Compound, Space group, System, Theory, Remark, Result
ZnSiN₂, "R-3m, rhombohedral", -1% biaxial strain in the (0001) plane, GGA-PBE, -, calculated direct band gap 2.837 eV
InGaAl₂Se₆, "R3, rhombohedral", -, PBE+D3(BJ), doubtful: it includes the strain energy of another functional's geometry, E_f -0.6 eV atom⁻¹
Cd₄SnS₃Te₂, "I4mm, tetragonal", at 1 GPa, r²SCAN, -, mean atomic volume 24 Å³ per atom
MnNbSb₂, "P-3m1, trigonal", -, PET-OMat-S (machine-learned potential), -, K_0 87 GPa
TbCoGa₂Al₂, "Cmcm, orthorhombic", -, GGA-PBE, -, E_f -0.5 eV atom⁻¹
Pb₂FeGe₂O₇, "P-42₁m, tetragonal", -, PBE+U, -, "calculated gap between occupied and unoccupied bands at the sampled k-points (may overestimate the band gap, reported as 0 below 0.1 eV) 1.68 eV"
BaLaSi₄, "P2/m, monoclinic", -, PET-OMAD-S (machine-learned potential), -, mean atomic volume 22 Å³ per atom
ordered Ti₀.₅Zr₀.₅Si, "Pmc2₁, orthorhombic", -, MACE-MPA-0 (machine-learned potential), without LO-TO splitting, top zone-centre optical mode 388 1/cm
BiCuSeO, "P4/nmm, tetragonal", at 8 GPa, PET-OMat-S+D3(BJ) (machine-learned potential), -, lowest optical-branch frequency at the BZ center (negative for an imaginary mode) 69.04 1/cm
ordered Hf₀.₅Zr₀.₅O₂, "P-4m2, tetragonal", -1.6% biaxial strain in the (001) plane, GGA-PBEsol, -, mean atomic volume 11 Å³ per atom
NbN, "Fm-3m, cubic", at 2.5 GPa, rev-vdW-DF2, -, Fermi-surface average of v_F 8.621 10⁵ m/s
CaHfNi₄Si₄, "C2/m, monoclinic", -, PET-OMat-S (machine-learned potential), -, polycrystalline shear modulus in the Voigt-Reuss-Hill approximation 63.03 GPa; Young's modulus E in the Hill approximation 164.5 GPa